Task: estimate the RPBE//r2SCAN+rVV10 result for the reaction OH(surface) + HF(g) → F(surface) + H2O(g) on hydroxylated monoclinic ZrO2(001) surface bearing 7.5 bridging OH/nm², after 3.7 OH/nm² were substituted by F (1.07 nm² surface cell) (remark: not checked against measurements).
Answer: mean differential reaction energy over the range from zero to this coverage -0.57 eV and average ΔE of reaction over the coverage range from 1.9 per nm² to the present coverage -0.55 eV

Q: What does RPBE//r2SCAN+rVV10 give for the reaction O(surface) + 2 HBr(g) → 2 Br(surface) + H2O(g) on initially bare m-HfO2(-111) after substitution of 6.9 O/nm² by 2 Br per O removed (1.31 nm² surface cell) (remark: not checked against measurements; a rebuilt layer, which a real surface needn't reach)?
A: The mean differential reaction energy over the range from zero to this coverage is -0.03 eV and the average ΔE of reaction over the coverage range from 5.3 per nm² to the present coverage is 0.60 eV.

Task: estimate the RPBE//r2SCAN+rVV10 result for the reaction HBr(g) → HBr(surface, split or whole) on HBr-adsorbed GaN(10-10) (surface density 2.0 HBr nm⁻², no preadsorbed species) (0.99 nm² surface cell) (remark: not checked against measurements).
Answer: mean differential reaction energy over the range from zero to this coverage -2.75 eV and average ΔE of reaction over the coverage range from 1.0 per nm² to the present coverage -2.91 eV

Task: estimate the HSE06//r2SCAN+rVV10 result for the reaction OH(surface) + 1/2 Br2(g) → Br(surface) + 1/2 O2(g) + 1/2 H2(g) on reconstructed SrO-terminated tetragonal SrTiO3(001) after hydroxylation, with bridging OH on two Sr and lattice OH, in which 6.6 OH per nm² have been replaced by Br (1.21 nm² surface cell) (remark: not checked against measurements; a rebuilt layer, which a real surface needn't reach).
Answer: mean differential reaction energy over the range from zero to this coverage 1.33 eV